half-Heusler CaLiP by r2SCAN => mass density 1.90 g cm⁻³, energy above the lowest-energy combination of other phases 90 meV atom⁻¹, cohesion energy 3.46 eV per atom
CaSnO3 (R-3) by r2SCAN => mass density 5.14 g cm⁻³, energy above the lowest-energy combination of other phases 13 meV atom⁻¹, cohesion energy 5.26 eV per atom; vs measured: CaSnO3 (perovskite type, Pnma): density = 5.572 g/cm³ (X-ray cell volume)